Simulation summary

Sr2Ca2IrO6 (C2); r²SCAN; volume 13.8 Å³/atom
C16H12N2O (P21, no. 4); r2SCAN+rVV10; average volume of carbon atoms by Bader partitioning 9.6 Å³; average volume of hydrogen atoms by Bader partitioning 6.3 Å³; average volume of oxygen atoms by Bader partitioning 18.1 Å³; average volume of nitrogen atoms by Bader partitioning 12.2 Å³